Calculated properties

According to r2SCAN+rVV10, the reaction AsCl3(g) → AsCl2* + Cl* (dissociative adsorption; the two halves go to the two atoms of one dimer) at whichever two nearby dimer atoms give the lowest path (bare Ge and bare Ge) on clean Ge(001)-2×1 (2.56 nm² cell) has a TS distance between the As and Ge atoms that become bonded of 2.83 Å, a TS distance between the Cl and Ge atoms that become bonded of 2.42 Å, a TS bond length of the As–Cl bond that is cleaved of 2.43 Å and a lower limit of the transition-state imaginary frequency of 40 1/cm.